1. amorphous-phase Ga2O3, Ga atom (bonded to 4 O; to 6 O without the defect; 2.93 Å from the defect) at interstitial H (charge +1; as a hydroxyl; nearest metals Ga at 2.5 Å, Ga at 2.6 Å, Ga at 2.9 Å, Ga at 3.0 Å and Ga at 3.3 Å): LAK on r²SCAN geometries (remark: such values missed their lab check; a learned potential made the glass) C_Q(⁷¹Ga) -21.1 MHz
2. low-density a-InGaZnO4 (ρ = 4.75 g/cm³), Ga atom (with a share of the trapped electrons; neighbours O at 1.82, 1.85 and 1.88 Å; nearest metal In at 2.65 Å; 1.9 Å from the defect) at an O vacancy holding one H (charge -1; as H on metal; the missing O was bonded to 2 In and 1 Ga; nearest metals Ga at 1.9 Å, In at 2.0 Å, In at 2.2 Å, Zn at 3.3 Å and Zn at 3.4 Å): LAK on r²SCAN geometries (remark: such values missed their lab check; a learned potential made the glass; the structure isn't a minimum in HSE06; metals trap two of the electrons, and in HSE06 such forms are almost never as stable as charge +1) C_Q(⁷¹Ga) 11.5 MHz, electric-field-gradient (EFG) asymmetry η 0.55
3. amorphous In-Ga-Zn oxide (In:Ga:Zn = 1:3:2), Ga atom (bonded to 4 O; 3.97 Å from the defect) at interstitial H (charge -1; as H on metal; nearest metals Zn at 1.6 Å, Ga at 2.2 Å, Zn at 2.7 Å, Ga at 2.9 Å and In at 3.0 Å): r2SCAN meta-GGA (remark: such values missed their lab check; a learned potential made the glass; usually not the lowest form at this charge) C_Q(⁷¹Ga) -20.7 MHz, electric-field-gradient (EFG) asymmetry η 0.53